Simulation summary

[optB88-vdW on rev-vdW-DF2 geometries] bare Cu(111) substrate, ordered monolayer of the phosphonic acid C6H2F5O3P (R-PO(OH)2 → RPO3H* + ½ H2, R = pentafluorophenyl), 3.04 molecules per nm², 1 per cell (remark: not checked against measurements; noisy by about 0.05 eV): surface work function prior to functionalisation = 5.07 eV